Computed values

Within DFT-r2SCAN, the (001) surface of Mg3Zn2O5 (Immm) (15.1 Å film) is found to have a calculated electronic band gap of 1.81 eV. A (11-20)-oriented surface of hexagonal zirconium niobium nitride ZrNbN2 (P-6m2) (9.2 Å thick film) was studied in DFT-PBE, where its γ_surf equals 2.29 J/m2.